First-principles data

We ran binary-encounter-Bethe (BEB) theory on G0W0 levels//ωB97X-D3(BJ) on gaseous TeOBr2 (name: dibromooxotellurium) (remark: not checked against measurements) and found that its total EI cross section (12 eV) is 0.573 Å², its total EI cross section (15 eV) is 2.75 Å², its total EI cross section (20 eV) is 6.26 Å², its total EI cross section (30 eV) is 10.7 Å², its total EI cross section (50 eV) is 13.9 Å² and its total EI cross section (70 eV) is 14.3 Å². We ran r²SCAN+rVV10 on the band of the O-H stretch of weakly hydrogen-bonded OH bonded to Si (3 modes per cell) at the reacting site after the step O-SiMe3* + Si2Cl6 → O-Si(SiCl3)Cl2* + SiMe3Cl (earlier: SiMe3(NMe2) binds at O-H and loses NMe2 as HNMe2; SiCl3 = trichlorosilyl) on alpha-cristobalite SiO₂ (101) surface carrying 4.9 × 10¹⁴ single silanols/cm² (computational cell 1.6 nm² in area) (remark: such values missed their lab check in r2SCAN+rVV10; the product may have lower forms) and found that its lower end of the band's harmonic frequency range is 3747 cm^-1 and its harmonic wavenumber of the highest mode in the band is 3760 cm^-1. We ran r²SCAN+rVV10 on indium-doped HfO₂ in the polar Pca2_1 phase, In on 6.25% of cation sites with compensating V_O on 1.56% of O sites (epitaxially strained to the (001) plane of the polar phase at +2% biaxial strain, in its own lowest-energy orientation, single Hf₃₀In₂O₆₃ SQS) and found that its In effective coordination number is 6.0, its mean bond length around In is 2.191 Å, its Hf effective coordination number is 6.6, its mean bond length around Hf is 2.137 Å, its O effective coordination number is 3.4 and its mean bond length around O is 2.139 Å. When a Cr_Ti center in anatase (titanium(IV) oxide) (charge +1, spin 1/2, about Cs symmetry, nucleus: O with 3 Ti at 1.92 to 2.00 Å, 4.1 Å from the atom with the most spin, mean of 2 alike) is calculated with HSE06 hybrid DFT, the ¹⁷O A_iso is 0.67 MHz, the A_dip(¹⁷O) (A∥ = A_iso + 2A_dip) is 0.47 MHz, the eQV_zz/h at the ¹⁷O nucleus is -1.22 MHz, the EFG asymmetry (V_xx − V_yy)/V_zz is 0.66, the net unpaired spin inside the atomic Voronoi polyhedron is -0.003 electrons and the atomic p spin population ρ_p (PAW sphere) is -0.003 electrons. We ran B2GP-PLYP-D3(BJ)//ωB97X-D3(BJ) on the gas-phase ion-pair formation e⁻ + TeCl(NHtBu) → TeCl⁻ + NHtBu⁺ (rearranged) + e⁻ (remark: not checked against measurements) and found that its 0 K thermochemical threshold energy is 4.94 eV. When an O atom (bonded to 3 In; 1.71 Å from the defect) at an O vacancy holding two H (charge +2; as one H on metal and a hydroxyl; the missing O was bonded to 3 In and 1 Ga; nearest metals Ga at 2.0 Å, In at 2.1 Å, In at 2.2 Å, In at 2.4 Å and In at 3.6 Å) in amorphous In-Ga-O with In:Ga = 3:1 is calculated with LAK on r²SCAN geometries (remark: such values missed their lab check; a learned potential made the glass), the oxygen-17 quadrupolar coupling C_Q is 3.81 MHz. We ran BEEF-vdW on rev-vdW-DF2 geometries on an ordered monolayer of the amine C8H19N (R-NH2 → RNH2*, R = octyl) on bare WC(0001), ending in W (5.47 molecules per square nanometre, with 2 in the computational cell) (remark: this kind of calculation missed its lab check; such changes were mostly too negative) and found that its work function shift ΔΦ on coating is -3.02 eV. When an Al atom (bonded to 2 C and Cl, and to N of the surface) of intact adsorbed AlMe2Cl on TiN(111), with a full layer of NH in the places of the next N (coverage 1.08 per nm²) is calculated with r²SCAN ΔSCF on r²SCAN+rVV10 geometries (remark: not checked against measurements; an idealized termination; a bond of the surface opens), the Al 2p3/2 CLS (reference: Al bonded to 2 C and Cl in AlMe2Cl gas, WF of the adsorbate-free surface added) is -4.96 eV, the initial-state part of the Al 2p3/2 shift (relative to Al bonded to 2 C and Cl in gaseous AlMe2Cl, after adding the adsorbate-free surface's work function) is -2.81 eV and the final-state (screening) part of the Al 2p3/2 shift (relative to Al bonded to 2 C and Cl in gaseous AlMe2Cl, after adding the adsorbate-free surface's work function) is -2.15 eV. We ran B3LYP-D4/C-PCM on the first transition state in the aqueous cleavage of the Si-H bond of SiH2(NH2)-H (a cluster model of hydrogen-rich nitride or polysilazane) by F⁻ (3 further explicit waters, etchant at 1 mol/L, associative path; at this point: Si-F forms) and found that its Si–H(leaving group) distance is 1.481 Å, its imaginary frequency magnitude is 85 cm^-1, its incipient Si–F bond length is 2.320 Å and its angle θ between the incipient bond and the bond to the leaving group (LG) is 78 degrees. We ran LAK with a full core hole on r²SCAN geometries on an O atom (neighbours Zn at 1.92 Å (which has 3 O), In at 2.06 Å (6 O), In at 2.09 Å (4 O); 2.63 Å from the defect) at an O vacancy (charge +2; the missing O was bonded to 3 In; nearest metals In at 2.4 Å, In at 2.5 Å, Zn at 2.8 Å, In at 3.2 Å and In at 3.4 Å) in amorphous In-Zn oxide (In:Zn = 2:1) (1 eV broadening, energy scale calibrated to ZnO's measured peak) (remark: not checked against measurements; a learned potential made the glass) and found that its X-ray absorption cross-section σ at O K-edge peak 1 of 3 is 0.94 Mb, its X-ray absorption cross-section σ at the 2nd of 3 O K-edge peaks is 0.62 Mb and its O K-edge absorption cross section at the 3rd of 3 peaks is 0.54 Mb. When Mg on Si's site next to interstitial C in 4H-SiC (P63mc) (4H polytype, charge +1, Cs symmetry, local vibrational mode: the 8th highest of 8, in a phonon gap) is calculated with r2SCAN meta-GGA, the fraction of the mode's kinetic energy on a C atom 2.11 Å from the defect's Mg atom is 0.24, the fraction of the mode's kinetic energy localized on the defect's C atom is 0.12, the E_kin(atom)/E_kin(mode) for C at 1.68 Å from the defect's C (higher ratio of 2 such atoms) is 0.11, the fractional contribution to the mode kinetic energy from the lesser contributor of 2 carbon atoms 1.68 Å from the defect's carbon is 0.09, the squared amplitude of the mode's normalized mass-weighted eigenvector on one C atom 1.52 Å from the defect's C is 0.04 and the mode KE fraction on one Si at 2.54 Å from defect Mg (higher of 2 values) is 0.04. We ran optB88-vdW//rev-vdW-DF2 on CH₃CH₂I* → C₂H₅* + I* on Rh(111) already carrying 3.0 × 10¹⁴ PF₃/cm² (slab area 1.01 × 10⁻¹⁴ cm² per cell) (remark: the same calculation in rev-vdW-DF2 missed its lab check on clean surfaces' barriers) and found that its activation energy (E_a) relative to the adsorbed reactant state is 0.61 eV, its E_TS − E(separately adsorbed products) is 1.79 eV and its coverage-induced shift of the transition-state energy from its clean-surface value, both relative to the gas phase is 0.06 eV. When Ca₂Pt₂Cd (Immm) ((111) surface orientation, in-plane transport direction orthogonal to [1-10], no grain boundaries, purely diffuse surface scattering) is calculated with r²SCAN + a Boltzmann size-effect model (remark: not checked against measurements; its bulk resistivity comes from a calculation that missed its lab check), the thin-film resistivity at 295 K and 5 nm thickness is 31.5 uOhm cm, the thin-film resistivity at 295 K and 10 nm thickness is 22.8 uOhm cm and the thin-film resistivity at 295 K and 20 nm thickness is 17.9 uOhm cm. When the Mn_Ga-S_N complex in α-gallium mononitride (charge +1, spin 2, about Cs symmetry, nucleus: Ga with 4 N at 1.94 to 1.96 Å, 3.29 Å from the atom with the most spin, mean of 2 alike) is calculated with HSE06 hybrid DFT (remark: the isotropic part lacks core polarization), the ⁶⁹Ga principal hyperfine coupling constant (smallest in magnitude) is 16.4 MHz, the ⁶⁹Ga principal hyperfine coupling constant (second largest in magnitude) is 16.7 MHz and the largest-magnitude principal value of the ⁶⁹Ga hyperfine tensor is 19.5 MHz. We ran HSE06 hybrid DFT on La on Zr's site next to La on Zr's site in ZrSiO4 (I41/amd) (charge +2, spin 2, about C2 symmetry, nucleus: Zr with 8 O at 2.05 to 2.30 Å, 2.11 Å from the atom with the most spin, mean of 2 alike) (remark: the defect's images may have set the spin's place; the isotropic part is numerically unsure by about 3 MHz; the isotropic part lacks core polarization) and found that its smallest-magnitude principal value of the ⁹¹Zr hyperfine tensor is 3.16 MHz, its ⁹¹Zr hyperfine interaction tensor eigenvalue of second-largest magnitude is 3.36 MHz and its largest-magnitude principal value of the ⁹¹Zr hyperfine tensor is 3.65 MHz. We ran DD-PBE0 on interstitial H in non-crystalline In-Hf oxide of metal ratio In:Hf = 5:1 (structure 6, 155 atoms per cell, E_F = E_C, μ = ½E(H₂)) (remark: a learned potential made the glass; the activation energy is too high, to judge by measurements on In-Ga-Zn oxides) and found that its ΔE_f(min) + ΔE_m(long-range) for charge state +1 is 0.55 eV. We ran r²SCAN ΔSCF on r²SCAN+rVV10 geometries on a Ti atom (in C6H18N3Ti; bonded to 3 N, and to O of the surface) of the adsorbed product of the step O-H* + Ti(NMe2)4 → O-Ti(NMe2)3* + HNMe2 on hydroxylated bixbyite Y₂O₃(111) surface with 3.1 bridging OH groups per nm² (adsorbed at an areal density of 0.52/nm²) (remark: not checked against measurements; the product may have lower forms; less sure for a transition metal in a compound) and found that its initial-state part of the Ti 2p3/2 shift (relative to Ti bonded to 4 N in gaseous Ti(NMe2)4) is 0.27 eV. When cubic TaN(100) + 2.6 H/nm² (adsorbed on the bare surface) (periodic surface cell, 0.77 nm² in area) is calculated with RPBE//r²SCAN+rVV10 (remark: r2SCAN+rVV10's magnetism here may be an artefact; the starting surface has a lower form), the work function is 3.88 eV and the work-function difference, modified minus unmodified surface is 0.93 eV. When deligation of acetylacetonate, Al(acac)(CH₃)₂* → Al(CH₃)₂* + acac*, on Al-terminated Ni₂Al₃(10-11) (acac: acetylacetonate) is calculated with harmonic transition-state theory on r²SCAN+rVV10//rev-vdW-DF2 (remark: the same calculation in rev-vdW-DF2 missed its lab check on barriers; DFT didn't follow the whole path), the decadic logarithm of the forward rate coefficient in s⁻¹ at 200 °C is 0.1, the decadic logarithm of the forward rate coefficient in s⁻¹ at 300 °C is 2.6, the decadic logarithm of the forward rate coefficient in s⁻¹ at 400 °C is 4.4, the log₁₀(k_−1/s⁻¹), reverse step, per site with θ = 1 for each reacting adsorbate, T = 300 °C is 6.6 and the log₁₀ of the surface reaction probability per collision from the gas phase at 300 °C is 0.0. We ran optB88-vdW//rev-vdW-DF2 on the reaction Si2H6* → 2 SiH3* on Ir(111) precovered with 2.5 Me-amd per nm² (1.61 nm² cell, Me-amd: N,N'-dimethylacetamidinate) (remark: not checked against measurements; it may split as it lands; a bond is so stretched that an adsorbate may be little more than its pieces) and found that its reaction energy with each species adsorbed separately is -3.30 eV. We ran r2SCAN meta-GGA on a Si-site vacancy close to the SiO₂/Si₀.₂₅Ge₀.₇₅(001) interface with relaxed Si₀.₂₅Ge₀.₇₅ (z = 8.0 Å into Si₀.₂₅Ge₀.₇₅, with z = 0 at interface 1, site surrounded by 3 Ge and 1 Si nearest neighbours) (remark: one site in one model; one charge is only metastable; includes a wider rearrangement of the stack; the carrier is trapped on other atoms nearby; not converged with the cell's size; the same calculation in HSE06 missed its lab check) and found that its trap energy E_T − E_V for the +1/0 transition, with respect to the Si₀.₂₅Ge₀.₇₅ valence band is -0.28 eV. We ran rev-vdW-DF2 on the transition state for diffusion of C into the Ru(10-11) surface (1.5 C atoms/nm², between its most stable site on the surface and that up to 2.15 Å deep) and found that its greatest distance moved by a host atom is 1.00 Å and its energy penalty for host lattice deformation is 1.67 eV. We ran ωB97M-V//ωB97X-D3(BJ) on the gas-phase dissociation Co(EtCp)F⁺ → CoF + EtCp⁺ (remark: not checked against measurements; a ground state's spin is unsure; spin-contaminated) and found that its reaction energy for dissociation at 0 K is 3.29 eV. We ran PBEsol ΔSCF on r²SCAN+rVV10 geometries on a surface O atom (bonded to Zn, and to C of the adsorbate; accepting an H bond from O; 0.6 Å above the adsorbate-free surface's top heavy atom) beside intact adsorbed CO2 on (0001) face of wurtzite-structure ZnO after hydroxylation, carrying 5.6 OH bridges per nm² (adsorbed at an areal density of 0.92/nm²) (remark: the slab has an unscreened polarization field; the slab's own field lowers the top's lines by roughly 0.2 eV against the substrate's; a bond of the surface opens) and found that its O 1s binding energy (referenced to the vacuum level of the adsorbate-free surface, calibrated to one measured line) is 534.69 eV and its ΔBE(O 1s) vs. the substrate peak is 1.17 eV.